MnFePdNi (space group P3m1), (11-20) surface, 6.4 Å film / r2SCAN / net magnetic moment μ 2.00 μB/atom
Rh2 Ta1 (space group Pnma) / r2SCAN / volume per atom 15.1 Å³ per atom
laurionite-type HPbOI, (010) surface, 8.3 Å thick film / HSE06 / surface energy per unit area 0.17 J/m²
N2 Zr3 (space group Immm), neutral zirconium vacancy defect (v_Zr) (site 1 of 2), calculated in a cell of 35 atoms / PBEsol / mean density of states in a window of roughly ±0.4 eV centred on EF 0.466 states/eV per atom
Ga1 Pt2 Sc2, (100) slab, thickness ≈ 8 Å, indices referred to the ordered cell, Al substituted for the outermost Ga / HSE06 / WF 4.22 eV
CaMgCu (space group P21/c), Li substituting for Mg, 1 in 8 / HSE06 / substitutional energy 0.18 eV
Au1 Ta5 (space group Cmmm), (100) surface, 5.1 Å thick film / r2SCAN+SOC / mean density of states in a window of roughly ±0.2 eV centred on EF 0.999 states/eV per atom
O3 Sn2 (space group C2/m), nanosheet, 2L / HSE06+D3(BJ) / E_vac − E_VBM 5.68 eV
Al6NAsSb4 (space group C2) / HSE06 / calculated widest DOS gap near the Fermi level EF 0.339 eV / calculated highest occupied to lowest unoccupied eigenvalue gap 0.339 eV
Ir1 Nb1 (space group P4/mmm), tungsten atom occupying an iridium lattice site (W_Ir), 1/16 substitution / rMS-RPBEl (remark: doubtful: it includes the strain energy of another functional's geometry) / substitutional energy 2.02 eV
Mo5S7SeTe2 (space group Cm) / rVV10 / calculated lowest direct band-gap energy E_dir 1.213 eV
TaB (space group Cmcm), V substituting for Ta, 1 in 14 / r2SCAN / substitutional energy 0.26 eV